At the PBEsol on HSE06 geometries level, B substituting for Si complexed with the N vacancy (B_Si–V_N) in beta-N4Si3 (charge -1, spin 1/2, on the N site with 3 Si at a mean 1.73 Å, about Cs symmetry, nucleus: N with 3 Si at 1.71 to 1.78 Å, 1.78 Å from the atom with the most spin) (remark: this charge is never the stable one) shows an isotropic ¹⁴N hyperfine coupling a of 18.2 MHz, an axial ¹⁴N hyperfine coupling b (A∥ = a + 2b) of 1.08 MHz, a quadrupole coupling eQVzz/h of ¹⁴N of -2.16 MHz and a net spin on the atom (in its Voronoi cell) of 0.026 electrons.